{"compound": "single Mg atom adsorbed at a close-packed step of Nb(110)", "method": "transition-state theory on r2SCAN+rVV10 with PBEsol's prefactor", "remark": "this method missed its lab check on barriers; the slab's magnetism may be an artefact", "hop frequency per pathway along the bottom of the step at 25 °C [s⁻¹]": 1.3e+10, "hop frequency per pathway along the bottom of the step at 100 °C [s⁻¹]": 3.8e+10}
{"compound": "the reaction Al(acac)(CH3)* → Al(CH3)* + acac* on Al-terminated NiAl(100)", "system": "acac: acetylacetonate", "method": "r2SCAN+rVV10//rev-vdW-DF2", "remark": "this method puts whole depositions too far uphill", "ΔE_r (each adsorbed species calculated separately) [eV]": 0.24}
{"compound": "YAG (Y3Al5O12)", "system": "gold atom occupying an yttrium lattice site", "method": "DFT-r2SCAN", "remark": "the spin is unsure", "number of unpaired electrons per defect of charge +2": 2, "number of unpaired electrons per defect of charge +1": 1, "number of unpaired electrons per defect of charge 0": 0.0, "number of unpaired electrons per defect of charge -1": 1, "number of unpaired electrons per defect of charge -2": 0.0, "Au local moment for q = +2 (PAW sphere) [μB]": 0.39}
{"compound": "W2C", "space_group": "P-31m", "system": "nitrogen interstitial, ground-state site, N displaces host C from its site, 6-fold W coordination, ejected C off the lattice, N from gaseous N2", "method": "DFT-r2SCAN", "remark": "not checked against measurements; the lowest interstitial has a host atom off its site, which may take a high barrier to reach; in the undisturbed crystal it would dissolve less, bind to vacancies more strongly and perhaps move faster", "energy of solution ΔE_sol (ZPE not included) [eV]": 0.95, "ZPE-corrected solution energy [eV]": 0.97}
{"compound": "SiHCl3* → SiHCl2* + Cl* on the Si-terminated Mo3Si(110) surface with 3.7 PF3/nm² preadsorbed", "system": "in-plane cell area 1.35 nm²", "method": "harmonic transition-state theory on optB88-vdW//rev-vdW-DF2", "remark": "the same calculation in rev-vdW-DF2 missed its lab check on clean surfaces' barriers; a lower path, on which other bonds change too, may exist; any barrier to entering the layer is left out", "log10 of the reactive sticking coefficient at 300 °C, neglecting site blocking by the layer": -4.4}
{"compound": "amorphous In2O3", "system": "In atom (with a share of the trapped electrons; neighbours O at 2.15, 2.20, 2.21 and 2.29 Å; nearest metal In at 2.78 Å; 3.07 Å from the defect) at interstitial H (charge -1; as a hydroxyl; nearest metals In at 2.5 Å, In at 2.6 Å, In at 2.7 Å, In at 2.9 Å and In at 3.0 Å)", "method": "HSE06 on r2SCAN geometries", "remark": "such values missed their lab check, which had only other elements; a learned potential made the glass; it may ionize in a larger cell; metals trap two of the electrons, and in HSE06 such forms are almost never as stable as charge +1", "C_Q(¹¹⁵In) [MHz]": -151, "EFG asymmetry parameter η": 0.32}
{"compound": "ordered Hf0.5Zr0.5O2", "space_group": "Pc", "system": "carbon atom occupying an oxygen lattice site, on the O sublattice with 2 Hf and 2 Zr neighbours, average bond length 2.19 Å, total magnetization 1 μB for q = +3 and 0 μB for q = +2", "method": "HISS", "remark": "it has rearranged away from the named sites; the host also self-traps holes; such barriers missed their lab check, and real ones can be far lower", "classical activation energy for hole capture at charge +2, from the CC diagram [eV]": 1.14, "non-radiative hole-capture barrier by Marcus theory, starting from charge state +2 [eV]": 1.16}
{"compound": "the gas-phase dissociative ionization e⁻ + BMe2(NiPr2) → BMe2⁺ + NiPr2 + 2 e⁻", "method": "B2GP-PLYP-D3(BJ)//ωB97X-D3(BJ)", "remark": "not checked against measurements", "0 K thermochemical threshold energy [eV]": 11.05}
{"compound": "As on Al's site near the interface of Al2O3 on cation-terminated In0.5Ga0.5As(001)", "system": "3.2 Å into the amorphous Al2O3 from interface 1, the upper cation-terminated (001) face of In0.5Ga0.5As against Al2O3, at a site bonded to 4 O", "method": "HISS", "remark": "one site in one model; shallow levels aren't counted", "stable defect charge at E_F − E_V = 0, with E_V that of In0.5Ga0.5As [e]": 2, "equilibrium charge state with E_F at the conduction band edge of In0.5Ga0.5As [e]": 0.00}
{"compound": "HfBr on Hf/N-terminated HfN(100)", "method": "rev-vdW-DF2", "shortest adsorbate-to-substrate Hf–N bond distance [Å]": 2.06, "shortest Hf_ads–Hf_surf distance [Å]": 3.08, "shortest adsorbate-to-substrate Br–Hf bond distance [Å]": 2.85, "intra-adsorbate Hf–Br bond length [Å]": 2.64}
{"compound": "HfSiO4", "space_group": "I41/amd", "system": "cobalt atom occupying a hafnium lattice site, charge -3, spin 1, about C2v symmetry, nucleus: Co with 6 O at 2.15 to 2.28 Å, part of the defect and with the most spin", "method": "DD-PBE0 on HSE06 geometries", "atomic spin population (Voronoi partitioning) [electrons]": 1.954}
{"compound": "wurtzite AlN", "space_group": "P63mc", "system": "Ru on Al's site, charge +2, spin 1/2, about Cs symmetry", "method": "DD-PBE0 on HSE06 geometries", "total spin population on the Al atoms [electrons]": 0.06, "total spin population on the N atoms [electrons]": 0.26, "total spin population on the Ru atoms [electrons]": 0.68}